At the rev-vdW-DF2 level, a single Al dopant replacing a host atom 1.5 Å under the W(100) surface shows a height of Al above the clean surface's top atoms of -1.54 Å, a displacement of Al from the lattice site of 0.11 Å, a distance from Al to the nearest W of 2.58 Å, a Bader charge of Al of 1.52 e and a largest displacement of a host atom of 0.05 Å.

At the rev-vdW-DF2 level, aluminum replacing one tantalum atom 3.7 Å below the nitrogen-terminated (10-11) face of ε-phase TaN shows a height of Al above the clean surface's top atoms of -3.70 Å, a displacement of Al from the lattice site of 0.01 Å, a distance from Al to the nearest N of 2.08 Å, a Bader charge of Al of 2.37 e and a largest displacement of a host atom of 0.07 Å.

At the rev-vdW-DF2 level, TiN(100) with one N at 4.3 Å depth replaced by Al (remark: run without spin, though it may be magnetic) shows a height of Al above the clean surface's top atoms of -4.20 Å, a displacement of Al from the lattice site of 0.10 Å, a distance from Al to the nearest Ti of 2.29 Å, a Bader charge of Al of -0.03 e and a largest displacement of a host atom of 0.32 Å.